As measured, CuBr (F-43m) has a band gap of 3.05 eV (zinc blende, 298 K). According to OFR2, gamma-CuBr has a calculated band gap of 0.61 eV.